Calculated properties

[DFT (r2SCAN)] Au2Ag2In (space group C2/m): bulk resistivity at room temperature = 6.6 μΩ cm
[SevenNet-0 (machine-learned potential)] LiCdAlS3 (space group Cm): wavenumber of the lowest-lying optical phonon at the Brillouin zone centre (negative if imaginary) = 71.75 1/cm
[DFT (r2SCAN)] ScNiAs (space group F-43m): compression modulus = 126 GPa
[DFT (r2SCAN)] TaZr2CN2 (space group Imm2): mean atomic volume = 11.8 Å³/atom